low-density a-InGaZnO4 model with ρ = 5.24 g·cm⁻³, O atom (of a hydroxyl; neighbours Ga at 1.93 Å (which has 4 O), In at 2.36 Å (6 O), Zn at 2.44 Å (5 O); H at 0.967 Å; 0.97 Å from the defect) at interstitial H (charge +1; as a hydroxyl; nearest metals Ga at 2.5 Å, Zn at 2.7 Å, In at 2.9 Å, Ga at 3.0 Å and In at 3.0 Å), 1 eV line broadening, absolute energy scale set by the measured peak of ZnO | r2SCAN with a full core hole (remark: such values missed their lab check; a learned potential made the glass) | onset of the O K-edge absorption (where the cross-section reaches 0.25 Mb): 533.24 eV | centroid of the O K-edge absorption (over 528 to 548 eV): 539.13 eV | peak energy of the O K-edge absorption (1st of 3 peaks): 534.6 eV | peak energy of the O K-edge absorption (2nd of 3 peaks): 539.3 eV | peak energy of the O K-edge absorption (3rd of 3 peaks): 545.4 eV
amorphous Ga-Zn-O with Ga:Zn = 2:1, O atom (neighbours Ga at 1.81 Å (which has 4 O), Ga at 1.83 Å (4 O), Zn at 2.04 Å (5 O)), no defects, quench #7, broadening = 1 eV, energy calibrated to expt. ZnO peak | LAK with a full core hole on r2SCAN geometries (remark: such values missed their lab check; a learned potential made the glass) | onset of the O K-edge absorption (where the cross-section reaches 0.25 Mb): 532.35 eV | centroid of the O K-edge absorption (over 528 to 548 eV): 538.50 eV | peak energy of the O K-edge absorption (1st of 3 peaks): 534.6 eV | peak energy of the O K-edge absorption (2nd of 3 peaks): 536.2 eV | peak energy of the O K-edge absorption (3rd of 3 peaks): 544.6 eV
amorphous In-Zn-O with In:Zn = 1:5, O atom (neighbours Zn at 1.89 Å (which has 3 O), Zn at 1.98 Å (4 O), Zn at 2.13 Å (4 O), Zn at 2.15 Å (4 O); 1.61 Å from the defect) at an O vacancy (charge +2; the missing O was bonded to 4 Zn; nearest metals Zn at 1.9 Å, Zn at 1.9 Å, Zn at 2.1 Å, Zn at 2.3 Å and Zn at 3.4 Å), 1 eV line broadening, absolute energy scale set by the measured peak of ZnO | r2SCAN with a full core hole (remark: such values missed their lab check; a learned potential made the glass; includes a lasting rearrangement of the glass) | onset of the O K-edge absorption (where the cross-section reaches 0.25 Mb): 531.63 eV | centroid of the O K-edge absorption (over 528 to 548 eV): 538.36 eV | peak energy of the O K-edge absorption (1st of 3 peaks): 533.9 eV | peak energy of the O K-edge absorption (2nd of 3 peaks): 540.8 eV | peak energy of the O K-edge absorption (3rd of 3 peaks): 544.5 eV
amorphous In-Ga-Zn oxide (In:Ga:Zn = 1:1:4), O atom (neighbours Ga at 1.87 Å (which has 4 O), Zn at 2.00 Å (4 O), Zn at 2.07 Å (4 O), Zn at 2.15 Å (4 O); 3.15 Å from the defect) at an O vacancy (charge +2; the missing O was bonded to 1 In, 1 Ga and 2 Zn; nearest metals Zn at 2.6 Å, In at 2.6 Å, Ga at 2.7 Å, Zn at 2.8 Å and Ga at 3.2 Å), 1 eV broadening, energy scale calibrated to ZnO's measured peak | r2SCAN with half a core hole (remark: such values missed their lab check; a learned potential made the glass) | onset of the O K-edge absorption (where the cross-section reaches 0.25 Mb): 532.26 eV | centroid of the O K-edge absorption (over 528 to 548 eV): 538.61 eV | peak energy of the O K-edge absorption (1st of 4 peaks): 534.1 eV | peak energy of the O K-edge absorption (2nd of 4 peaks): 536.7 eV | peak energy of the O K-edge absorption (3rd of 4 peaks): 541.6 eV | peak energy of the O K-edge absorption (4th of 4 peaks): 544.2 eV
amorphous In-Ga-O with In:Ga = 1:2, O atom (neighbours Ga at 1.86 Å (which has 4 O), Ga at 1.95 Å (5 O), In at 2.13 Å (6 O)), no defects, quench #3, broadening = 1 eV, energy calibrated to expt. ZnO peak | r2SCAN with a full core hole (remark: such values missed their lab check; a learned potential made the glass) | onset of the O K-edge absorption (where the cross-section reaches 0.25 Mb): 532.04 eV | centroid of the O K-edge absorption (over 528 to 548 eV): 539.08 eV | peak energy of the O K-edge absorption (1st of 5 peaks): 533.7 eV | peak energy of the O K-edge absorption (2nd of 5 peaks): 536.9 eV | peak energy of the O K-edge absorption (3rd of 5 peaks): 541.0 eV | peak energy of the O K-edge absorption (4th of 5 peaks): 544.5 eV
amorphous In-Zn-O with In:Zn = 5:1, O atom (of those within 4 Å) whose 1s level changes most at an O vacancy (charge +2) | r2SCAN with half a core hole (remark: such values missed their lab check; a learned potential made the glass; some sites aren't minima in HSE06; some sites include a lasting rearrangement of the glass) | onset of the O K-edge absorption (where the cross-section reaches 0.25 Mb, with 1 eV broadening, calibrated to ZnO's measured peak, mean over the 8 sites where it's bonded to 3 In and 1 Zn): 531.13 eV | onset of the O K-edge absorption (where the cross-section reaches 0.25 Mb, with 1 eV broadening, calibrated to ZnO's measured peak, mean over the 13 sites where it's bonded to 4 In): 531.16 eV | centroid of the O K-edge absorption (over 528 to 548 eV, with 1 eV broadening, calibrated to ZnO's measured peak, mean over 34 sites): 538.23 eV | centroid of the O K-edge absorption (over 528 to 548 eV, with 1 eV broadening, calibrated to ZnO's measured peak, lowest of 34 sites): 537.63 eV | centroid of the O K-edge absorption (over 528 to 548 eV, with 1 eV broadening, calibrated to ZnO's measured peak, highest of 34 sites): 538.85 eV | scatter (1σ) of the centroid of the O K-edge absorption (over 34 sites): 0.28 eV
amorphous In-Ga-O with In:Ga = 2:1, O atom (of a hydroxyl; neighbours In at 2.03 Å (which has 4 O), In at 2.17 Å (6 O); H at 0.969 Å; 0.97 Å from the defect) at interstitial H (charge +1; as a hydroxyl; nearest metals In at 2.4 Å, In at 2.4 Å, In at 3.0 Å, Ga at 3.1 Å and Ga at 3.1 Å), 1 eV line broadening, absolute energy scale set by the measured peak of ZnO | r2SCAN with a full core hole (remark: such values missed their lab check; a learned potential made the glass) | onset of the O K-edge absorption (where the cross-section reaches 0.25 Mb): 532.76 eV | centroid of the O K-edge absorption (over 528 to 548 eV): 539.54 eV | peak energy of the O K-edge absorption (1st of 3 peaks): 535.3 eV | peak energy of the O K-edge absorption (2nd of 3 peaks): 540.0 eV | peak energy of the O K-edge absorption (3rd of 3 peaks): 546.4 eV
amorphous In-Zn-O with In:Zn = 2:1, O atom (neighbours In at 2.08 Å (which has 5 O), In at 2.18 Å (5 O), In at 2.24 Å (6 O), In at 2.53 Å (6 O); 1.98 Å from the defect) at an O vacancy (charge +2; the missing O was bonded to 3 In; nearest metals In at 2.0 Å, In at 2.0 Å, In at 2.2 Å, In at 3.4 Å and In at 3.4 Å), 1 eV line broadening, absolute energy scale set by the measured peak of ZnO | r2SCAN with a full core hole (remark: such values missed their lab check; a learned potential made the glass) | onset of the O K-edge absorption (where the cross-section reaches 0.25 Mb): 531.26 eV | centroid of the O K-edge absorption (over 528 to 548 eV): 537.98 eV | peak energy of the O K-edge absorption (1st of 4 peaks): 532.9 eV | peak energy of the O K-edge absorption (2nd of 4 peaks): 536.2 eV | peak energy of the O K-edge absorption (3rd of 4 peaks): 540.7 eV | peak energy of the O K-edge absorption (4th of 4 peaks): 545.7 eV
amorphous Ga-Zn oxide (Ga:Zn = 5:1), O atom (of a hydroxyl; neighbours Ga at 2.08 Å (which has 5 O), Ga at 2.10 Å (5 O), Ga at 2.14 Å (5 O); H at 0.970 Å; 0.97 Å from the defect) at interstitial H (charge +1; as a hydroxyl; nearest metals Ga at 2.5 Å, Ga at 2.5 Å, Zn at 2.5 Å, Zn at 2.5 Å and Ga at 2.6 Å), 1 eV broadening, energy scale calibrated to ZnO's measured peak | r2SCAN with a full core hole (remark: such values missed their lab check; a learned potential made the glass; includes a lasting rearrangement of the glass) | onset of the O K-edge absorption (where the cross-section reaches 0.25 Mb): 534.20 eV | centroid of the O K-edge absorption (over 528 to 548 eV): 539.68 eV | peak energy of the O K-edge absorption (1st of 4 peaks): 535.9 eV | peak energy of the O K-edge absorption (2nd of 4 peaks): 540.9 eV | peak energy of the O K-edge absorption (3rd of 4 peaks): 544.3 eV | peak energy of the O K-edge absorption (4th of 4 peaks): 546.1 eV
amorphous In-Ga-Zn oxide (In:Ga:Zn = 1:4:1), O atom (neighbours Ga at 1.85 Å (which has 4 O), Ga at 1.86 Å (4 O), Ga at 1.97 Å (5 O)), defect-free, quenched sample 2, 1 eV broadening, energy scale calibrated to ZnO's measured peak | r2SCAN with half a core hole (remark: such values missed their lab check; a learned potential made the glass) | onset of the O K-edge absorption (where the cross-section reaches 0.25 Mb): 532.44 eV | centroid of the O K-edge absorption (over 528 to 548 eV): 539.40 eV | peak energy of the O K-edge absorption (1st of 3 peaks): 535.1 eV | peak energy of the O K-edge absorption (2nd of 3 peaks): 539.0 eV | peak energy of the O K-edge absorption (3rd of 3 peaks): 541.1 eV
amorphous Ga-Zn-O with Ga:Zn = 1:2, O atom (neighbours Ga at 1.80 Å (which has 4 O), Zn at 1.88 Å (4 O), Zn at 1.93 Å (5 O)), no defects, quench #2, broadening = 1 eV, energy calibrated to expt. ZnO peak | r2SCAN with a full core hole (remark: such values missed their lab check; a learned potential made the glass) | onset of the O K-edge absorption (where the cross-section reaches 0.25 Mb): 532.42 eV | centroid of the O K-edge absorption (over 528 to 548 eV): 538.87 eV | peak energy of the O K-edge absorption (1st of 4 peaks): 534.4 eV | peak energy of the O K-edge absorption (2nd of 4 peaks): 536.8 eV | peak energy of the O K-edge absorption (3rd of 4 peaks): 538.8 eV | peak energy of the O K-edge absorption (4th of 4 peaks): 542.1 eV
amorphous In-Ga-Zn oxide (In:Ga:Zn = 1:3:6), mean spectrum of 8 random O atoms, defect-free, quenched sample 6, 1 eV broadening, energy scale calibrated to ZnO's measured peak | r2SCAN with half a core hole (remark: such values missed their lab check; a learned potential made the glass) | onset of the O K-edge absorption (where the cross-section reaches 0.25 Mb): 532.22 eV | centroid of the O K-edge absorption (over 528 to 548 eV): 538.90 eV | peak energy of the O K-edge absorption (the only peak): 537.0 eV